Simulation summary

Formula, Space group, Case, Method, Remark, Density of states within about 0.2 eV of the Fermi level [states/eV per atom]
Nb4BSi, "P4/mcc, #124", "(101) surface, thickness t = 7.6 Å", DFT (PBEsol), -, 0.794
CaMgAu2, "P4/mmm, #123", "(110) surface, thickness t = 12.1 Å", TM, doubtful, 0.512
La6AgGa, "I4/mmm, #139", "(100) surface, thickness t = 13.3 Å", HSEsol, -, 0.823
Ti2TaMo6, C2/m, -, r2SCAN+SOC, -, 0.834